First-principles data

[DFT-HSE06] cubic VCaO3 (space group Pm-3m) (remark: doubtful): largest spin moment on one atom = 0.808 μB
[PBE+U] VBr3, sheet, +1.5% biaxial strain in its plane: largest spin moment on one atom = 2.137 μB